CaY2AlO5Cl in P4/nmm
functional: r2SCAN+rVV10
enthalpy of formation: -3.50 eV atom⁻¹